With r²SCAN, we obtain for CuRhTi$_6$ (#139) a volume of 15.8 Å³ per atom. With BLYP+D3, we obtain for GeGaPSe (#156) a volume of 24.2 Å³ per atom. Calculations on C16H8Br2As2O2 (P21/c) with DFT-LDA (remark: doubtful: the cells may differ in a second way, such as a distortion that only some of them made, so their differences needn't come from the stated change) yield an electron effective mass of 4.14 electron masses. With MS-PBEl, we obtain for Ti$_2$MgO$_4$ (#63) a density of states within about 0.4 eV of the Fermi level of 0.418 states/eV per atom.